Relaxed structures from a DFT study of Mg on Si's site at the C core of the 30° Shockley partial in SiC (F-43m)

They can include metastable forms and reference structures, such as a clean host or a free molecule. Learned potentials proposed many of the starting structures, and made any amorphous part.

The defect in the dipole's cell (C288MgSi287, charge +2), relaxed in r2SCAN:
576
Lattice="16.4965 -15.1155 0.7512 15.6266 15.1155 -0.6638 0 0 12.3218" pbc="T T T"
C 9.606 7.239 -0.282
Si 20.335 5.354 -0.158
C 20.323 7.228 -0.165
Si 11.403 7.852 -0.195
Si 22.094 7.857 -0.218
C 11.421 9.752 -0.177
Si 13.264 2.82 -0.097
Si 18.61 2.835 -0.07
C 13.219 4.709 -0.148
C 18.572 4.716 -0.117
Si 14.999 5.336 -0.123
C 14.985 7.225 -0.135
Si 16.765 7.852 -0.126
C 16.771 9.739 -0.103
Si 13.219 10.368 -0.113
Si 18.548 10.366 -0.116
C 18.566 12.251 -0.063
Si 16.939 0.313 0.041
C 16.854 2.198 -0.05
C 13.262 12.264 -0.045
Si 15.065 12.897 -0.02
Si 10.014 -2.261 0.207
Si 20.643 -2.195 0.191
C 22.52 -5.327 0.316
C 24.324 -2.758 0.34
Si 8.271 -4.836 0.379
Si 24.313 -4.694 0.386
C 8.303 -3.021 0.388
C 6.472 -5.395 0.465
Si 4.699 -2.218 0.568
Si 26.156 -2.21 0.616
C 4.655 -0.307 0.679
C 31.669 -0.321 0.843
Si 2.986 0.339 0.755
C 26.323 -0.303 0.864
Si 29.924 0.321 0.883
C 3.215 2.224 0.912
Si 5.045 2.833 0.973
Si 26.556 2.909 1.116
C 5.092 4.722 1.052
C 7.11 -0.663 1.232
Si 24.765 0.517 1.194
C 8.725 2.325 1.244
C 26.55 4.763 1.164
Si 6.902 5.327 1.176
Si 8.705 7.869 1.235
C 24.781 2.309 1.262
C 10.529 4.721 1.315
Si 22.994 5.384 1.296
C 22.989 7.244 1.306
Si 10.514 2.818 1.355
Si 21.256 2.86 1.415
C 15.899 4.709 1.427
C 21.235 4.731 1.375
Si 12.308 5.337 1.375
Si 17.67 5.34 1.421
C 12.305 7.232 1.359
C 17.655 7.223 1.41
Si 14.091 7.851 1.402
Si 19.428 7.851 1.385
C 14.104 9.744 1.427
C 19.429 9.73 1.405
Si 15.891 10.369 1.447
C 14.171 2.19 1.466
C 19.517 2.206 1.477
Si 15.94 2.823 1.475
C 15.928 12.26 1.508
Si 17.714 12.897 1.504
C 12.5 -0.335 1.602
C 17.86 -0.317 1.595
C 23.208 -0.282 1.607
Mg 8.993 0.297 1.601
Si 14.261 0.305 1.574
Si 19.607 0.326 1.576
C 14.398 -12.902 1.685
Si 16.187 -12.267 1.667
C 16.231 -10.38 1.728
Si 18.019 -9.75 1.739
Si 16.225 -4.718 1.738
C 16.182 -2.833 1.689
Si 12.608 -2.216 1.703
Si 17.948 -2.203 1.689
Si 12.702 -9.732 1.774
C 12.696 -7.861 1.796
C 18.034 -7.86 1.763
Si 14.472 -7.23 1.764
Si 19.822 -7.236 1.798
C 14.453 -5.349 1.752
C 19.817 -5.34 1.782
Si 10.896 -4.738 1.818
Si 21.602 -4.713 1.831
C 10.861 -2.861 1.781
C 21.578 -2.81 1.774
Si 23.363 -2.186 1.819
C 23.411 -7.876 1.911
Si 9.143 -7.257 1.903
C 9.135 -5.398 1.922
Si 7.396 -2.382 1.896
C 25.216 -5.329 1.963
Si 5.576 -4.773 2.021
Si 27.022 -4.735 2.102
C 5.586 -2.897 2.057
C 27.053 -2.827 2.17
Si 5.702 0.297 2.156
Si 28.875 -2.22 2.25
C 2.159 -0.323 2.294
Si 0.423 0.319 2.33
C 28.988 -0.318 2.398
Si 27.275 0.363 2.465
C 5.966 2.161 2.502
C 27.377 2.237 2.636
Si 7.81 2.768 2.738
Si 25.669 5.382 2.73
Si 23.871 2.921 2.829
C 7.794 4.693 2.767
C 23.89 4.766 2.819
Si 9.598 5.32 2.829
C 9.604 7.233 2.802
C 11.454 2.167 2.943
C 13.212 4.701 2.932
Si 20.333 5.354 2.922
C 14.984 7.222 2.946
C 20.322 7.229 2.914
Si 11.4 7.852 2.884
Si 22.093 7.862 2.859
C 11.416 9.756 2.904
C 16.852 2.196 3.026
C 22.156 2.233 2.96
Si 13.24 2.807 2.979
Si 18.607 2.835 3.008
C 18.571 4.715 2.961
Si 14.993 5.331 2.958
Si 16.765 7.85 2.954
C 16.775 9.74 2.977
Si 13.215 10.369 2.967
Si 18.556 10.367 2.963
C 13.251 12.266 3.034
C 18.596 12.258 3.014
C 15.189 -0.323 3.12
C 20.521 -0.309 3.143
Si 11.549 0.27 3.137
Si 16.94 0.312 3.111
Si 22.235 0.37 3.089
Si 15.053 12.895 3.061
C 17.048 -12.902 3.199
Si 13.541 -12.256 3.244
Si 18.847 -12.266 3.214
C 13.517 -2.846 3.243
Si 15.273 -2.208 3.214
C 13.568 -10.376 3.3
C 18.9 -10.378 3.282
Si 20.699 -9.76 3.336
Si 15.352 -9.745 3.278
C 15.358 -7.861 3.3
Si 11.809 -7.24 3.35
Si 17.139 -7.232 3.3
C 11.792 -5.369 3.343
C 17.126 -5.345 3.287
Si 13.557 -4.726 3.293
Si 18.905 -4.719 3.305
C 18.865 -2.829 3.253
Si 20.636 -2.2 3.276
C 10.036 -7.879 3.415
C 20.719 -7.863 3.353
Si 22.512 -7.243 3.428
C 22.517 -5.33 3.4
C 24.317 -2.766 3.428
Si 9.971 -2.25 3.352
C 9.846 -0.446 3.359
C 6.458 -5.385 3.544
Si 8.229 -4.763 3.473
Si 24.311 -4.701 3.472
C 8.197 -2.864 3.491
Si 4.763 -2.245 3.643
Si 26.146 -2.21 3.703
C 4.913 -0.351 3.743
Si 3.122 0.308 3.822
C 26.294 -0.298 3.944
C 31.63 -0.323 3.927
Si 29.892 0.324 3.97
C 3.248 2.201 3.988
Si 5.064 2.814 4.048
C 5.096 4.713 4.129
Si 26.547 2.91 4.213
C 26.547 4.763 4.251
Si 6.898 5.328 4.261
Si 8.704 7.867 4.317
Si 24.75 0.519 4.366
C 8.745 2.112 4.389
C 24.77 2.312 4.356
Si 10.539 2.784 4.449
C 10.511 4.689 4.4
Si 22.989 5.386 4.378
C 12.299 7.222 4.437
C 22.986 7.246 4.378
C 14.177 2.191 4.541
Si 21.248 2.859 4.504
C 15.901 4.709 4.506
C 21.231 4.731 4.454
Si 12.303 5.324 4.454
Si 17.671 5.34 4.501
C 17.656 7.222 4.49
Si 14.088 7.847 4.481
Si 19.428 7.851 4.466
C 14.103 9.741 4.504
C 19.428 9.728 4.489
Si 15.892 10.367 4.525
Si 14.286 0.304 4.641
C 19.508 2.206 4.555
Si 15.943 2.824 4.551
C 15.931 12.259 4.581
Si 17.72 12.896 4.575
Si 16.179 -12.266 4.75
C 12.55 -0.338 4.664
C 17.844 -0.319 4.668
C 23.181 -0.286 4.682
Si 19.587 0.324 4.657
C 14.386 -12.901 4.767
C 16.226 -10.38 4.809
Si 18.015 -9.748 4.822
C 18.031 -7.859 4.844
Si 14.47 -7.232 4.846
C 14.452 -5.351 4.834
Si 16.223 -4.72 4.819
C 16.178 -2.836 4.769
Si 12.618 -2.223 4.776
Si 17.942 -2.204 4.769
Si 8.951 0.232 4.823
Si 12.699 -9.734 4.859
C 12.695 -7.862 4.88
Si 19.819 -7.236 4.88
C 19.814 -5.341 4.863
Si 10.904 -4.76 4.897
Si 21.599 -4.715 4.914
C 10.879 -2.903 4.862
C 21.571 -2.813 4.856
Si 23.354 -2.184 4.907
C 23.409 -7.876 4.997
Si 9.141 -7.259 4.966
C 9.135 -5.403 4.971
C 25.215 -5.331 5.046
Si 5.575 -4.771 5.11
Si 7.344 -2.306 5.122
Si 27.018 -4.729 5.185
C 5.579 -2.904 5.164
C 27.046 -2.818 5.256
Si 28.869 -2.217 5.334
C 2.185 -0.323 5.332
Si 0.438 0.318 5.381
Si 5.722 0.291 5.38
C 28.971 -0.316 5.486
Si 27.248 0.363 5.593
C 5.95 2.178 5.598
C 7.343 -0.495 5.687
C 27.37 2.237 5.725
Si 7.797 2.755 5.841
C 7.803 4.673 5.835
Si 25.659 5.391 5.817
Si 23.863 2.93 5.927
C 23.879 4.781 5.896
Si 9.601 5.317 5.91
C 9.605 7.229 5.882
Si 22.093 7.86 5.939
C 11.499 2.18 6.03
C 22.146 2.228 6.036
C 13.221 4.709 6.012
C 18.572 4.716 6.042
Si 15 5.337 6.037
Si 20.334 5.354 6.004
C 14.986 7.225 6.026
C 20.323 7.228 5.995
Si 11.401 7.851 5.963
Si 16.765 7.851 6.034
C 11.419 9.754 5.981
Si 13.218 10.369 6.045
Si 18.55 10.364 6.043
C 16.853 2.197 6.108
Si 13.269 2.821 6.06
Si 18.609 2.835 6.091
C 16.772 9.738 6.057
C 18.571 12.249 6.096
C 13.261 12.266 6.11
Si 15.066 12.897 6.138
C 15.191 -0.322 6.206
C 20.489 -0.306 6.207
Si 11.676 0.293 6.187
Si 16.942 0.312 6.195
Si 22.212 0.352 6.17
C 17.054 -12.904 6.271
Si 13.533 -12.258 6.33
Si 18.854 -12.273 6.286
C 13.517 -2.845 6.326
C 18.858 -2.831 6.331
Si 15.275 -2.207 6.296
C 9.987 -0.373 6.288
C 13.567 -10.378 6.382
C 18.901 -10.383 6.356
Si 20.699 -9.766 6.411
Si 15.35 -9.747 6.36
C 15.357 -7.863 6.381
C 20.718 -7.866 6.432
Si 11.807 -7.24 6.435
Si 17.138 -7.234 6.381
C 11.791 -5.371 6.431
C 17.124 -5.347 6.367
Si 13.557 -4.727 6.376
Si 18.901 -4.72 6.385
Si 10.005 -2.261 6.395
Si 20.624 -2.195 6.354
C 10.028 -7.861 6.497
Si 22.511 -7.242 6.509
C 22.516 -5.331 6.482
Si 8.26 -4.818 6.538
C 8.283 -2.999 6.542
C 24.315 -2.765 6.507
C 6.468 -5.394 6.623
Si 24.31 -4.696 6.553
Si 4.711 -2.232 6.722
Si 26.141 -2.184 6.799
C 4.735 -0.336 6.833
Si 3.047 0.322 6.909
C 31.667 -0.322 6.996
Si 29.919 0.322 7.043
C 26.279 -0.28 7.075
C 3.232 2.212 7.072
Si 5.055 2.824 7.127
C 5.094 4.716 7.212
Si 26.522 2.906 7.299
C 26.546 4.765 7.33
Si 6.901 5.317 7.337
C 7.372 -0.5 7.428
C 24.747 2.351 7.425
Si 8.706 7.866 7.396
C 8.785 2.148 7.454
Si 10.567 2.809 7.525
C 10.524 4.702 7.479
C 21.235 4.734 7.537
Si 12.312 5.333 7.533
Si 22.99 5.398 7.459
C 12.303 7.227 7.518
C 22.987 7.259 7.463
Si 19.433 7.856 7.546
C 14.186 2.195 7.627
C 19.513 2.208 7.639
Si 15.952 2.828 7.635
Si 21.257 2.858 7.584
C 15.904 4.713 7.588
Si 17.675 5.344 7.582
C 17.659 7.227 7.571
Si 14.092 7.851 7.561
C 14.105 9.745 7.586
C 19.435 9.736 7.567
Si 15.894 10.37 7.607
C 23.084 -0.308 7.691
Si 9.012 0.276 7.696
Si 14.301 0.309 7.736
Si 19.592 0.324 7.735
Si 24.717 0.535 7.75
C 15.934 12.262 7.667
Si 17.725 12.897 7.662
C 14.395 -12.903 7.844
Si 16.185 -12.269 7.828
C 16.182 -2.836 7.849
Si 17.944 -2.204 7.85
C 12.555 -0.333 7.759
C 17.851 -0.318 7.754
C 16.228 -10.382 7.889
Si 18.016 -9.752 7.9
Si 12.697 -9.737 7.939
C 18.03 -7.863 7.924
Si 14.471 -7.233 7.926
C 14.455 -5.353 7.913
C 19.81 -5.344 7.942
Si 16.225 -4.721 7.899
C 10.875 -2.865 7.943
C 21.555 -2.82 7.933
Si 12.628 -2.218 7.862
C 12.698 -7.867 7.959
Si 19.817 -7.237 7.958
Si 10.903 -4.744 7.98
Si 21.593 -4.713 7.992
Si 7.369 -2.296 8.016
Si 23.328 -2.168 7.964
C 23.412 -7.884 8.074
Si 9.141 -7.245 8.064
C 9.133 -5.379 8.081
C 25.218 -5.331 8.124
Si 5.582 -4.759 8.179
C 5.598 -2.887 8.214
Si 27.024 -4.731 8.262
C 27.061 -2.829 8.33
Si 5.803 0.281 8.285
Si 28.883 -2.219 8.41
C 2.19 -0.324 8.442
Si 0.442 0.318 8.482
C 29.02 -0.321 8.556
Si 27.3 0.334 8.64
C 5.983 2.161 8.659
C 27.376 2.227 8.797
Si 7.809 2.749 8.909
C 7.809 4.667 8.913
Si 25.665 5.391 8.894
Si 23.885 2.96 8.996
C 23.878 4.803 8.983
Si 9.602 5.319 8.988
C 9.606 7.229 8.962
Si 11.402 7.85 9.044
Si 22.098 7.875 9.022
C 11.491 2.185 9.111
C 22.164 2.23 9.12
Si 13.274 2.823 9.144
C 13.22 4.71 9.094
C 18.576 4.72 9.124
Si 15.002 5.339 9.119
Si 20.339 5.36 9.084
C 14.988 7.228 9.107
C 20.327 7.238 9.077
Si 16.77 7.856 9.115
C 16.781 9.746 9.138
C 11.42 9.751 9.062
Si 13.217 10.368 9.127
Si 18.563 10.374 9.124
Si 22.218 0.343 9.234
C 16.86 2.2 9.191
Si 18.615 2.838 9.172
C 13.258 12.263 9.194
C 18.609 12.267 9.178
Si 15.06 12.896 9.219
C 9.839 -0.345 9.293
C 15.21 -0.321 9.287
C 20.494 -0.307 9.304
Si 11.643 0.304 9.261
Si 16.955 0.315 9.279
C 17.056 -12.904 9.356
Si 13.533 -12.26 9.405
Si 18.854 -12.271 9.369
C 18.902 -10.381 9.44
Si 15.351 -9.747 9.439
C 17.125 -5.346 9.449
C 13.528 -2.846 9.402
C 18.859 -2.83 9.415
Si 15.284 -2.207 9.377
Si 20.627 -2.196 9.435
C 13.569 -10.378 9.461
Si 20.698 -9.758 9.492
C 15.358 -7.862 9.462
C 20.719 -7.86 9.51
Si 11.813 -7.241 9.509
Si 17.138 -7.233 9.461
C 11.801 -5.374 9.499
Si 13.564 -4.728 9.453
Si 18.903 -4.719 9.466
Si 9.98 -2.23 9.473
C 10.038 -7.869 9.574
Si 22.513 -7.235 9.584
C 22.52 -5.323 9.556
Si 8.231 -4.732 9.626
Si 24.315 -4.684 9.626
C 8.201 -2.798 9.634
C 24.33 -2.745 9.576
C 6.465 -5.365 9.707
Si 4.781 -2.231 9.8
Si 26.178 -2.193 9.872
C 4.966 -0.338 9.902
Si 3.144 0.31 9.976
C 31.65 -0.323 10.079
Si 29.915 0.321 10.126
Si 24.782 0.532 10.133
C 3.256 2.204 10.147
C 26.422 -0.316 10.174
Si 5.068 2.826 10.199
C 5.099 4.721 10.282
Si 26.546 2.913 10.373
C 26.555 4.771 10.409
Si 6.9 5.337 10.408
C 24.787 2.346 10.509
Si 22.991 5.397 10.54
C 22.988 7.256 10.545
Si 8.705 7.873 10.474
C 8.73 2.117 10.553
Si 10.575 2.805 10.621
C 10.51 4.695 10.561
C 21.236 4.735 10.617
Si 12.31 5.328 10.618
C 12.299 7.223 10.599
Si 14.091 7.849 10.643
Si 19.433 7.857 10.628
C 14.185 2.196 10.707
C 19.517 2.208 10.722
Si 15.951 2.828 10.716
Si 21.26 2.86 10.656
C 15.905 4.714 10.668
Si 17.675 5.345 10.662
C 17.66 7.228 10.652
C 14.104 9.742 10.666
C 19.435 9.739 10.652
Si 15.893 10.369 10.686
C 15.932 12.261 10.743
Si 17.72 12.899 10.735
C 12.561 -0.33 10.808
C 17.854 -0.316 10.846
C 23.216 -0.268 10.807
Si 14.3 0.309 10.8
Si 19.598 0.326 10.822
C 14.395 -12.902 10.923
Si 16.182 -12.266 10.906
C 16.182 -2.833 10.934
Si 12.627 -2.219 10.928
Si 17.947 -2.203 10.934
Si 9.176 0.325 10.854
C 16.229 -10.379 10.968
Si 12.702 -9.731 11.018
Si 18.017 -9.746 10.979
C 12.699 -7.858 11.041
C 18.033 -7.857 11.004
Si 14.473 -7.229 11.007
Si 19.821 -7.233 11.039
C 14.455 -5.348 10.997
C 19.818 -5.338 11.022
Si 10.909 -4.755 11.039
Si 16.226 -4.718 10.982
C 10.884 -2.892 10.984
C 21.579 -2.806 11.011
Si 23.363 -2.153 11.045
C 23.41 -7.87 11.144
Si 9.143 -7.251 11.122
C 9.137 -5.391 11.122
Si 21.604 -4.707 11.07
C 25.218 -5.326 11.201
Si 5.584 -4.762 11.277
Si 27.025 -4.737 11.345
C 5.592 -2.88 11.333
Si 7.381 -2.324 11.303
C 27.064 -2.839 11.418
Si 28.885 -2.217 11.496
C 2.18 -0.319 11.481
Si 0.435 0.319 11.536
Si 5.673 0.346 11.571
C 29.021 -0.32 11.655
Si 27.3 0.344 11.701
C 5.951 2.206 11.758
C 27.389 2.229 11.876
Si 7.801 2.804 12.029
Si 23.892 2.928 12.046
C 7.791 4.711 11.968
Si 25.666 5.395 11.969
C 7.165 -0.595 12.144
C 23.889 4.778 12.062
Si 9.596 5.331 12.075
C 11.488 2.18 12.19
C 22.168 2.24 12.199
C 9.989 -0.436 12.253
Si 11.648 0.286 12.33
Si 22.26 0.373 12.291
C 17.054 -12.902 12.43
Si 18.853 -12.266 12.444
C 15.182 -0.32 12.374
C 20.536 -0.304 12.384
Si 13.543 -12.258 12.485
C 13.573 -10.376 12.541
C 18.903 -10.377 12.514
Si 15.354 -9.745 12.519
C 15.361 -7.86 12.542
Si 17.141 -7.231 12.541
C 17.129 -5.343 12.529
Si 13.555 -4.721 12.535
Si 18.908 -4.717 12.546
C 13.511 -2.839 12.486
C 18.87 -2.826 12.495
Si 15.271 -2.205 12.459
Si 20.702 -9.761 12.57
C 20.721 -7.863 12.591
Si 11.807 -7.232 12.592
C 11.787 -5.36 12.585
C 10.03 -7.857 12.654
Si 22.514 -7.24 12.665
